{"compound": "CdCl₂ layer stacked antiparallel on GaSe and sliding from the AbbA BaC to the AbbA CbA configuration", "system": "registry given bottom first, anions in caps, strained to a shared lattice constant a", "method": "optB86b-vdW", "remark": "not checked against measurements; sensitive to the choice of valence shells", "interlayer binding energy (in AbbA CbA stacking) [meV/Å²]": 16.89, "sliding energy barrier out of the AbbA CbA stacking [meV per unit cell]": 14.02, "sliding barrier per area (out of AbbA CbA stacking) [meV/Å²]": 1.129, "sliding barrier relative to AbbA BaC stacking [meV per unit cell]": 12.70, "peak interlayer shear stress (out of AbbA CbA stacking) [MPa]": 259}
{"compound": "bilayer of GaSe-type Ga2SSe (S-Ga-Ga-Se from the bottom) on GaS sliding from AbbA BccB to AbbA CaaC stacking", "system": "registry given bottom first, anions in caps, strained to a shared lattice constant a", "method": "DFT (LDA)", "remark": "not checked against measurements; the LDA lacks long-range dispersion", "interlayer binding energy (in AbbA BccB stacking) [meV/Å²]": 8.60}
{"compound": "a 5-layer stack of H-MoTe2 in AbA BcB AbA BcB AbA stacking", "system": "sites lettered from the bottom, anions in capitals", "method": "rev-vdW-DF2", "remark": "not checked against measurements; sensitive to the choice of valence shells", "interlayer binding energy Eb per interface [meV/Å²]": 22.83}
{"compound": "monolayer PtS2 on a polar monolayer of CuBiP2S6", "system": "√3×√3 on 1×1 cells, rotated by 30°, the polar layer strained to fit, the polar layer's dipole towards PtS2, which lies on its side with the Cu", "method": "rev-vdW-DF2", "remark": "not checked against measurements; this method probably binds layers somewhat too strongly", "binding energy per area between adjacent layers [meV/Å²]": 19.51}
{"compound": "4L WSe₂ (AbA BaB AbA BaB)", "system": "stacking listed bottom to top, anions in uppercase", "method": "rev-vdW-DF2", "remark": "not checked against measurements; sensitive to the choice of valence shells", "interlayer binding energy Eb per interface [meV/Å²]": 23.08}
{"compound": "antiparallel bilayer of GaSe-type AlSe on HfSe2 sliding from AbC AccA to AbC BaaB stacking", "system": "registry given bottom first, anions in caps, strained to a shared lattice constant a", "method": "optB86b-vdW", "remark": "not checked against measurements; sensitive to the choice of valence shells", "interlayer binding energy (in AbC AccA stacking) [meV/Å²]": 20.64, "sliding energy barrier per cell from AbC AccA stacking [meV per unit cell]": 20.74, "energy barrier per interface area for sliding out of AbC AccA stacking [meV/Å²]": 1.712, "per-cell sliding energy barrier out of AbC BaaB stacking [meV per unit cell]": 7.28, "peak interlayer shear stress out of AbC AccA stacking [MPa]": 345}
{"compound": "a 3-layer stack of MoSi2N4 in AbBcBbA CaAbAaC AcCbCcA stacking", "system": "sites lettered from the bottom, anions in capitals", "method": "optB86b-vdW", "remark": "not checked against measurements; this method probably binds layers somewhat too strongly", "interlayer binding energy Eb per interface [meV/Å²]": 28.12}
{"compound": "HfSSe (S-Hf-Se from the bottom) on SnS₂ bilayer sliding from AbC AcB to AbC BaC stacking", "system": "registry given bottom first, anions in caps, strained to a shared lattice constant a", "method": "optB86b-vdW", "remark": "not checked against measurements; sensitive to the choice of valence shells", "E_bind in the AbC BaC configuration [meV/Å²]": 20.67, "interlayer sliding energy barrier Eb from AbC BaC stacking order [meV per unit cell]": 21.04, "sliding barrier per area out of AbC BaC stacking [meV/Å²]": 1.804, "interlayer sliding energy barrier Eb from AbC AcB stacking order [meV per unit cell]": 8.62, "max. interlayer shear stress τ_max leaving AbC BaC stacking order [MPa]": 386}
{"compound": "an antiparallel bilayer of HfS2 sliding from AbC AcB to AbC BaC stacking", "system": "at -4% biaxial strain, sites lettered from the bottom, anions in capitals", "method": "optB86b-vdW", "remark": "not checked against measurements; this method probably binds layers somewhat too strongly", "binding energy per area between adjacent layers [meV/Å²]": 22.66, "sliding energy barrier [meV per unit cell]": 10.78, "activation energy per unit area for layer sliding [meV/Å²]": 1.035}
{"compound": "3-layer stack of BN in Ab Bc Cb stacking", "system": "stacking listed bottom to top, anions in uppercase", "method": "rev-vdW-DF2", "remark": "not checked against measurements; this method probably binds layers somewhat too strongly", "interlayer binding energy Eb per interface [meV/Å²]": 20.72}
{"compound": "1L-GaTe (GaSe type) on polar 1L α-In₂Se₃", "system": "1×1 over 1×1 cells, polar monolayer strained to match, polarization oriented toward GaSe-type GaTe on the side with the fourfold-coordinated metal", "method": "rev-vdW-DF2", "remark": "not checked against measurements; sensitive to the choice of valence shells", "binding energy per area between adjacent layers [meV/Å²]": 16.52, "interlayer spacing d (between the facing atomic planes) [Å]": 3.120}
{"compound": "a bilayer of SnSSe (S-Sn-Se from the bottom) on SnSe2 sliding from AbC AbC to AbC BcA stacking", "system": "sites lettered from the bottom, anions in capitals, strained to a common lattice", "method": "DFT (LDA)", "remark": "not checked against measurements; the LDA lacks long-range dispersion", "interlayer binding energy for AbC AbC stacking [meV/Å²]": 13.10}